amorphous Y64Hf36 oxide was studied in r²SCAN+rVV10 (remark: a learned potential made the glass; this method failed its lab check; its conductivities tend to be low), where its Allen-Feldman thermal conductivity at 600 K equals 0.990 W/(m·K).
Within r²SCAN+rVV10, amorphous Hf51Al49 oxide (remark: a learned potential made the glass; this method failed its lab check; its conductivities tend to be low) is found to have an Allen-Feldman thermal conductivity at 600 K of 1.13 W/(m·K).
amorphous Si55Ca20Zr17B8 oxide was studied in r²SCAN+rVV10 (remark: a learned potential made the glass; this method failed its lab check; its conductivities tend to be low), where its Allen-Feldman thermal conductivity at 100 K equals 0.407 W/(m·K), its Allen-Feldman thermal conductivity at 150 K equals 0.542 W/(m·K), its Allen-Feldman thermal conductivity at 200 K equals 0.631 W/(m·K), its Allen-Feldman thermal conductivity at 250 K equals 0.693 W/(m·K), its Allen-Feldman thermal conductivity at 400 K equals 0.802 W/(m·K) and its Allen-Feldman thermal conductivity at 500 K equals 0.842 W/(m·K).
Within r²SCAN+rVV10, glassy In2O3–Al2O3–Ga2O3–SnO2 (31.6 mol% In2O3, 22.8 mol% Al2O3, 21.1 mol% Ga2O3, 24.6 mol% SnO2) (remark: a learned potential made the glass; this method failed its lab check; its conductivities tend to be low) is found to have an Allen-Feldman thermal conductivity at 100 K of 0.429 W/(m·K), an Allen-Feldman thermal conductivity at 150 K of 0.583 W/(m·K), an Allen-Feldman thermal conductivity at 200 K of 0.691 W/(m·K), an Allen-Feldman thermal conductivity at 250 K of 0.769 W/(m·K), an Allen-Feldman thermal conductivity at 400 K of 0.894 W/(m·K) and an Allen-Feldman thermal conductivity at 500 K of 0.933 W/(m·K).
glassy Si0.78Al0.22O0.58N0.87 was studied in r²SCAN+rVV10 (remark: a learned potential made the glass; this method failed its lab check; its conductivities tend to be low), where its Allen-Feldman thermal conductivity at 600 K equals 1.59 W/(m·K).
glassy ZnO–SnO2–WO3 (53 mol% ZnO, 34 mol% SnO2, 13 mol% WO3) was studied in r²SCAN+rVV10 (remark: a learned potential made the glass; this method failed its lab check; its conductivities tend to be low), where its Allen-Feldman thermal conductivity at 600 K equals 0.803 W/(m·K).
Within r²SCAN+rVV10, glassy Al2O3–P2O5 (78 mol% Al2O3, 22 mol% P2O5) (remark: a learned potential made the glass; this method failed its lab check; its conductivities tend to be low) is found to have an Allen-Feldman thermal conductivity at 100 K of 0.472 W/(m·K), an Allen-Feldman thermal conductivity at 150 K of 0.709 W/(m·K), an Allen-Feldman thermal conductivity at 200 K of 0.888 W/(m·K), an Allen-Feldman thermal conductivity at 250 K of 1.02 W/(m·K), an Allen-Feldman thermal conductivity at 400 K of 1.24 W/(m·K) and an Allen-Feldman thermal conductivity at 500 K of 1.32 W/(m·K).
glassy Ga22Se78 (at.%) was studied in r²SCAN+rVV10 (remark: a learned potential made the glass; this method failed its lab check; its conductivities tend to be low), where its Allen-Feldman thermal conductivity at 600 K equals 0.158 W/(m·K).
glassy B2O3–GeO2–SiO2 (28.2 mol% B2O3, 46.2 mol% GeO2, 25.6 mol% SiO2) was studied in r²SCAN+rVV10 (remark: a learned potential made the glass; this method failed its lab check; its conductivities tend to be low), where its Allen-Feldman thermal conductivity at 600 K equals 0.589 W/(m·K).
Within r²SCAN+rVV10, glassy Hf0.78Y0.22O1.09N0.54 (remark: a learned potential made the glass; this method failed its lab check; its conductivities tend to be low) is found to have an Allen-Feldman thermal conductivity at 600 K of 0.938 W/(m·K).
Within r²SCAN+rVV10, amorphous Al53Ba47 oxide (remark: a learned potential made the glass; this method failed its lab check; its conductivities tend to be low) is found to have an Allen-Feldman thermal conductivity at 100 K of 0.331 W/(m·K), an Allen-Feldman thermal conductivity at 150 K of 0.438 W/(m·K), an Allen-Feldman thermal conductivity at 200 K of 0.511 W/(m·K), an Allen-Feldman thermal conductivity at 250 K of 0.561 W/(m·K), an Allen-Feldman thermal conductivity at 400 K of 0.641 W/(m·K) and an Allen-Feldman thermal conductivity at 500 K of 0.666 W/(m·K).
glassy HfO2–Al2O3 (71 mol% HfO2, 29 mol% Al2O3) was studied in r²SCAN+rVV10 (remark: a learned potential made the glass; this method failed its lab check; its conductivities tend to be low), where its Allen-Feldman thermal conductivity at 600 K equals 1.10 W/(m·K).
Within r²SCAN+rVV10, glassy Ge31Sb11S58 (at.%) (remark: a learned potential made the glass; this method failed its lab check; its conductivities tend to be low) is found to have an Allen-Feldman thermal conductivity at 600 K of 0.218 W/(m·K).
Within r²SCAN+rVV10, glassy Sb17Te51Se32 (at.%) (remark: a learned potential made the glass; this method failed its lab check; its conductivities tend to be low) is found to have an Allen-Feldman thermal conductivity at 600 K of 0.157 W/(m·K).
Within r²SCAN+rVV10, glassy HfO2–GeO2–SiO2 (58 mol% HfO2, 30 mol% GeO2, 12 mol% SiO2) (remark: a learned potential made the glass; this method failed its lab check; its conductivities tend to be low) is found to have an Allen-Feldman thermal conductivity at 100 K of 0.344 W/(m·K), an Allen-Feldman thermal conductivity at 150 K of 0.458 W/(m·K), an Allen-Feldman thermal conductivity at 200 K of 0.542 W/(m·K), an Allen-Feldman thermal conductivity at 250 K of 0.603 W/(m·K), an Allen-Feldman thermal conductivity at 400 K of 0.708 W/(m·K) and an Allen-Feldman thermal conductivity at 500 K of 0.742 W/(m·K).
glassy SiO2–TeO2 (50 mol% SiO2, 50 mol% TeO2) was studied in r²SCAN+rVV10 (remark: a learned potential made the glass; this method failed its lab check; its conductivities tend to be low), where its Allen-Feldman thermal conductivity at 100 K equals 0.336 W/(m·K), its Allen-Feldman thermal conductivity at 150 K equals 0.438 W/(m·K), its Allen-Feldman thermal conductivity at 200 K equals 0.506 W/(m·K), its Allen-Feldman thermal conductivity at 250 K equals 0.554 W/(m·K), its Allen-Feldman thermal conductivity at 400 K equals 0.639 W/(m·K) and its Allen-Feldman thermal conductivity at 500 K equals 0.669 W/(m·K).
amorphous C79B12H9 at 2.801 g/cm³ was studied in r²SCAN+rVV10 (remark: a learned potential made the glass; the glass is under strong stress; this method failed its lab check; its conductivities tend to be low), where its Allen-Feldman thermal conductivity at 100 K equals 0.453 W/(m·K), its Allen-Feldman thermal conductivity at 150 K equals 0.870 W/(m·K), its Allen-Feldman thermal conductivity at 200 K equals 1.30 W/(m·K), its Allen-Feldman thermal conductivity at 250 K equals 1.69 W/(m·K), its Allen-Feldman thermal conductivity at 400 K equals 2.53 W/(m·K) and its Allen-Feldman thermal conductivity at 500 K equals 2.87 W/(m·K).
glassy Ga2O3–GeO2–WO3–ZnO (17.6 mol% Ga2O3, 35.3 mol% GeO2, 23.5 mol% WO3, 23.5 mol% ZnO) was studied in r²SCAN+rVV10 (remark: a learned potential made the glass; this method failed its lab check; its conductivities tend to be low), where its Allen-Feldman thermal conductivity at 100 K equals 0.343 W/(m·K), its Allen-Feldman thermal conductivity at 150 K equals 0.439 W/(m·K), its Allen-Feldman thermal conductivity at 200 K equals 0.499 W/(m·K), its Allen-Feldman thermal conductivity at 250 K equals 0.541 W/(m·K), its Allen-Feldman thermal conductivity at 400 K equals 0.612 W/(m·K) and its Allen-Feldman thermal conductivity at 500 K equals 0.636 W/(m·K).
Within r²SCAN+rVV10, glassy Ta2O5–Y2O3–Al2O3 (80 mol% Ta2O5, 14 mol% Y2O3, 6 mol% Al2O3) (remark: a learned potential made the glass; this method failed its lab check; its conductivities tend to be low) is found to have an Allen-Feldman thermal conductivity at 100 K of 0.355 W/(m·K), an Allen-Feldman thermal conductivity at 150 K of 0.479 W/(m·K), an Allen-Feldman thermal conductivity at 200 K of 0.569 W/(m·K), an Allen-Feldman thermal conductivity at 250 K of 0.635 W/(m·K), an Allen-Feldman thermal conductivity at 400 K of 0.750 W/(m·K) and an Allen-Feldman thermal conductivity at 500 K of 0.788 W/(m·K).
Within r²SCAN+rVV10, amorphous Si57Y27Zr16 oxide (remark: a learned potential made the glass; this method failed its lab check; its conductivities tend to be low) is found to have an Allen-Feldman thermal conductivity at 600 K of 0.861 W/(m·K).
Within r²SCAN+rVV10, glassy SiO1.43N0.38 (remark: a learned potential made the glass; this method failed its lab check; its conductivities tend to be low) is found to have an Allen-Feldman thermal conductivity at 600 K of 1.13 W/(m·K).
glassy TiO2–WO3–ZrO2 (85 mol% TiO2, 8 mol% WO3, 7 mol% ZrO2) was studied in r²SCAN+rVV10 (remark: a learned potential made the glass; this method failed its lab check; its conductivities tend to be low), where its Allen-Feldman thermal conductivity at 600 K equals 1.31 W/(m·K).
glassy SiO2–Al2O3–HfO2 (45.5 mol% SiO2, 19.8 mol% Al2O3, 34.7 mol% HfO2) was studied in r²SCAN+rVV10 (remark: a learned potential made the glass; this method failed its lab check; its conductivities tend to be low), where its Allen-Feldman thermal conductivity at 100 K equals 0.358 W/(m·K), its Allen-Feldman thermal conductivity at 150 K equals 0.514 W/(m·K), its Allen-Feldman thermal conductivity at 200 K equals 0.630 W/(m·K), its Allen-Feldman thermal conductivity at 250 K equals 0.716 W/(m·K), its Allen-Feldman thermal conductivity at 400 K equals 0.868 W/(m·K) and its Allen-Feldman thermal conductivity at 500 K equals 0.920 W/(m·K).
amorphous Hf71Al19Zr10 oxynitride with 26% N was studied in r²SCAN+rVV10 (remark: a learned potential made the glass; this method failed its lab check; its conductivities tend to be low), where its Allen-Feldman thermal conductivity at 100 K equals 0.397 W/(m·K), its Allen-Feldman thermal conductivity at 150 K equals 0.549 W/(m·K), its Allen-Feldman thermal conductivity at 200 K equals 0.669 W/(m·K), its Allen-Feldman thermal conductivity at 250 K equals 0.759 W/(m·K), its Allen-Feldman thermal conductivity at 400 K equals 0.911 W/(m·K) and its Allen-Feldman thermal conductivity at 500 K equals 0.959 W/(m·K).